the O-site N dopant in amorphous InGaZnO (In/Ga/Zn = 1/1/2) (O site, first coordination shell in the undefected structure: 2 Ga (1.80, 1.88 Å) + 1 Zn (1.96 Å)) was studied in DD-PBE0 (remark: a learned potential made the glass; not checked against measurements, and a related check on crystals missed; one site in one model), where its O vacancy filling energy relative to ½N2 (q = 0 empty, q = -1 filled, E_F at the CBM, negative if exothermic) equals -0.88 eV and its O vacancy filling energy relative to ½N2 (q = +2 empty, q = -1 filled, E_F at the CBM, negative if exothermic) equals -1.80 eV.
the O-site F dopant in amorphous InGaZnO (In/Ga/Zn = 1/3/6) (O site originally coordinated by four Zn atoms at 1.93, 1.98, 2.00 and 2.11 Å) was studied in HSE06 (relaxed in HSE06) (remark: a learned potential made the glass; not checked against measurements; one site in one model), where its O vacancy filling energy relative to ½F2 (q = 0 empty, q = +1 filled, E_F at the CBM, negative if exothermic) equals -4.18 eV and its O vacancy filling energy relative to ½F2 (q = +2 empty, q = +1 filled, E_F at the CBM, negative if exothermic) equals -5.38 eV.
the O-site N dopant in amorphous InGaZnO (In/Ga/Zn = 5/1/3) (O site, d(O–Zn) = 1.90, 2.10 Å and d(O–In) = 2.11, 2.15 Å in the pristine structure) was studied in r2SCAN (remark: a learned potential made the glass; not checked against measurements, and a related check on crystals missed; one site in one model), where its O vacancy filling energy relative to ½N2 (q = 0 empty, q = -1 filled, E_F at the CBM, negative if exothermic) equals 0.92 eV and its O vacancy filling energy relative to ½N2 (q = +2 empty, q = -1 filled, E_F at the CBM, negative if exothermic) equals 1.14 eV.
N on O's site in amorphous Ga2O3 (at an O site originally bonded to Ga at 1.79 Å, Ga at 1.86 Å, Ga at 1.98 Å) was studied in r2SCAN (remark: a learned potential made the glass; not checked against measurements, and a related check on crystals missed; one site in one model), where its O vacancy filling energy relative to ½N2 (q = 0 empty, q = -1 filled, E_F at the CBM, negative if exothermic) equals 0.04 eV and its O vacancy filling energy relative to ½N2 (q = +2 empty, q = -1 filled, E_F at the CBM, negative if exothermic) equals -2.22 eV.
Within HISS, the O-site F dopant in amorphous InGaZnO (In/Ga/Zn = 2/1/3) (average over sites) (remark: a learned potential made the glass; not checked against measurements) is found to have an O vacancy filling energy relative to ½F2 (q = 0 empty, q = +1 filled, E_F at the CBM, negative if exothermic) of -4.57 eV.
F on O's site in amorphous InGaZnO4 (cooled at 3 K/ps) (at an O site originally bonded to Zn at 1.99 Å, In at 2.03 Å, In at 2.05 Å) was studied in r2SCAN (remark: a learned potential made the glass; not checked against measurements; one site in one model), where its O vacancy filling energy relative to ½F2 (q = 0 empty, q = +1 filled, E_F at the CBM, negative if exothermic) equals -4.19 eV and its O vacancy filling energy relative to ½F2 (q = +2 empty, q = +1 filled, E_F at the CBM, negative if exothermic) equals -4.62 eV.
the Cl_O defect in a-In-Zn-O (In/Zn = 1/1) (O site originally coordinated by four In atoms at 2.10, 2.14, 2.17 and 2.18 Å) was studied in r2SCAN (remark: a learned potential made the glass; not checked against measurements; one site in one model), where its O vacancy filling energy relative to ½Cl2 (q = 0 empty, q = +1 filled, E_F at the CBM, negative if exothermic) equals -2.02 eV and its O vacancy filling energy relative to ½Cl2 (q = +2 empty, q = +1 filled, E_F at the CBM, negative if exothermic) equals -1.05 eV.
F on O's site in amorphous In-Ga-Zn oxide (In:Ga:Zn = 1:4:1) (at an O site originally bonded to Ga at 1.81 Å, Ga at 1.93 Å, Ga at 1.94 Å) was studied in DD-PBE0 (remark: a learned potential made the glass; not checked against measurements; one site in one model), where its O vacancy filling energy relative to ½F2 (q = 0 empty, q = +1 filled, E_F at the CBM, negative if exothermic) equals -3.96 eV and its O vacancy filling energy relative to ½F2 (q = +2 empty, q = +1 filled, E_F at the CBM, negative if exothermic) equals -5.82 eV.